Computed values

With harmonic transition-state theory on optB88-vdW//rev-vdW-DF2, we obtain for the reaction Br2* → 2 Br* on Mo/Si-terminated tetragonal MoSi2(110) (remark: the same calculation in rev-vdW-DF2 missed its lab check on barriers; no saddle, as the path falls straight to the products; a reactant or product has no intact minimum) a log10 of the reverse rate coefficient in s⁻¹ per surface site at 300 °C, for unit coverages of the reacting species of 5.4. With harmonic transition-state theory on r2SCAN+rVV10//rev-vdW-DF2, we obtain for the bond scission of adsorbed AlHF2 that gives AlF2* and H* on iridium (111) (remark: the same calculation in rev-vdW-DF2 missed its lab check on barriers; no saddle was found on the path) a log10 of the reverse rate coefficient in s⁻¹ per surface site at 300 °C, for unit coverages of the reacting species of 13.0 and a reactive sticking coefficient at 300 °C (log10) of 0.0. Calculations on *CoH(PF3)3 → *Co(PF3)3 + *H on the Co/Si-terminated CoSi(100) facet with harmonic transition-state theory on r2SCAN+rVV10//rev-vdW-DF2 (remark: the same calculation in rev-vdW-DF2 missed its lab check on barriers; the slab's lower magnetic state isn't used) yield a log10 of the reverse rate coefficient in s⁻¹ per surface site at 300 °C, for unit coverages of the reacting species of 9.9. With harmonic transition-state theory on RPBE//rev-vdW-DF2, we obtain for the reaction RuO(cymene)* → Ru(cymene)* + O* on Ru(10-15) (cymene: p-cymene) (remark: the barrier may be far too high, as the path may not begin at the reactant's lowest pose) a log10 of the reverse rate coefficient in s⁻¹ per surface site at 300 °C, for unit coverages of the reacting species of 4.2. With harmonic transition-state theory on RPBE//rev-vdW-DF2, we obtain for the reaction Co(tmeda)Cl* → CoCl* + tmeda* on Al/Co-terminated CoAl(110) (tmeda: tetramethylethylenediamine) (remark: the program warned about an electronic state; only an estimate, as no saddle converged) a log10 of the reverse rate coefficient in s⁻¹ per surface site at 300 °C, for unit coverages of the reacting species of 8.9. Calculations on the dissociation step *CHCCCHCHC → *CHCHCCCH + *C on the (111) facet of NiSi terminated by both Ni and Si with harmonic transition-state theory on optB88-vdW//rev-vdW-DF2 (remark: the same calculation in rev-vdW-DF2 missed its lab check on barriers; the surface itself rearranges) yield a log10 of the reverse rate coefficient in s⁻¹ per surface site at 300 °C, for unit coverages of the reacting species of 1.9. Calculations on the surface reaction Al(CH3)3(ads) + RhCl(CO)2(ads) → Al(CH3)3Cl(ads) + Rh(CO)2(ads) on Rh(111) with harmonic transition-state theory on RPBE//rev-vdW-DF2 (remark: a pose with a barely broken bond is lower; only an estimate, as no saddle converged) yield a log10 of the reverse rate coefficient in s⁻¹ per surface site at 300 °C, for unit coverages of the reacting species of 9.2. With harmonic transition-state theory on r2SCAN+rVV10//rev-vdW-DF2, we obtain for *SiH3SiH2SiH2 → *SiH2SiH2 + *SiH3 on the Si-terminated (10-12) facet of NbSi2 (remark: the same calculation in rev-vdW-DF2 missed its lab check on barriers; an adsorbate has partly split) a log10 of the reverse rate coefficient in s⁻¹ per surface site at 300 °C, for unit coverages of the reacting species of 3.0. Calculations on I atom transfer from adsorbed SiFI3 to the Si-terminated TaSi2(10-12) surface, leaving SiFI2* with harmonic transition-state theory on rev-vdW-DF2 (remark: this method missed its lab check on barriers; the surface itself rearranges) yield a log10 of the reverse rate coefficient in s⁻¹ per surface site at 300 °C, for unit coverages of the reacting species of -3.0. Calculations on the decomposition of adsorbed cyclo[CH2CH2CHCHCH2CHCHCH] to adsorbed cyclo[CH2CHCHCHCH2CHCHCH] and adsorbed H on Si-terminated PtSi(011) (cell axes b < a < c) with harmonic transition-state theory on r2SCAN+rVV10//rev-vdW-DF2 (remark: the same calculation in rev-vdW-DF2 missed its lab check on barriers) yield a log10 of the reverse rate coefficient in s⁻¹ per surface site at 300 °C, for unit coverages of the reacting species of 1.7. Calculations on the reaction TiCl4* + Al* → TiCl3* + AlCl* on Al-terminated Al3Ti(110) with harmonic transition-state theory on r2SCAN+rVV10//rev-vdW-DF2 (remark: the same calculation in rev-vdW-DF2 missed its lab check on barriers; may include the slab's own magnetism) yield a log10 of the reverse rate coefficient in s⁻¹ per surface site at 300 °C, for unit coverages of the reacting species of 5.1. Calculations on ZnI_ads + H_ads → Zn_ads + HI_ads on the (111) surface of copper with harmonic transition-state theory on RPBE//rev-vdW-DF2 (remark: only an estimate, as no saddle converged) yield a log10 of the reverse rate coefficient in s⁻¹ per surface site at 300 °C, for unit coverages of the reacting species of 12.5.